First-principles data

formula & system & method & remark & removal energy at the easiest site found, with any ligands taken from the surface [eV] \\
\hline
4H-SiC(0001):H (one H per top Si atom) following adsorption of 12.2 H per square nanometre & removal of one surface atom as CH4(g), 0.98 nm² cell & rev-vdW-DF2//r2SCAN+rVV10 & not checked against measurements; a rebuilt layer, which a real surface needn't reach; an upper bound; on the hexagonally stacked one of this polytype's two terraces & 1.61 \\